Simulation summary

## the reaction cyclo[C(CHCH2)CHCH(O)CHCHCH]* + O* → cyclo[C(CCH2)CHCH(O)CHCHCH]* + OH* on Mo(111)
rev-vdW-DF2 results
remark: this method missed its lab check
activation barrier from the separately adsorbed reactants: 1.05 eV

## the reaction C2H4* + O* → CH2CH* + OH* on Ru(10-15)
optB88-vdW//rev-vdW-DF2 results
remark: the same calculation in rev-vdW-DF2 missed its lab check
activation barrier from the separately adsorbed reactants: 1.72 eV

## RhH(CO)4* + O* → RhH(CO)3* + CO2* on Rh(111)
optB88-vdW//rev-vdW-DF2 results
remark: the same calculation in rev-vdW-DF2 missed its lab check; a bond is so stretched that an adsorbate may be little more than its pieces; the barrier may be far too high, as the path may not begin at the reactant's lowest pose; only an estimate, as no saddle converged
activation barrier from the separately adsorbed reactants: 1.32 eV